DFT results

[HSE06 on r2SCAN geometries] amorphous InGaZnO4 generated with a cooling rate of 270 K/ps, O atom (bonded to 3 Ga and 1 Zn; 3.10 Å from the defect) at interstitial H (charge -1; as a hydroxyl; nearest metals Zn at 2.5 Å, Ga at 2.8 Å, In at 2.9 Å, Zn at 3.0 Å and Ga at 3.1 Å) (remark: such values missed their lab check; a learned potential made the glass; metals trap two of the electrons, and in HSE06 such forms are almost never as stable as charge +1; includes a lasting rearrangement of the glass): quadrupole coupling C_Q of ¹⁷O = 3.56 MHz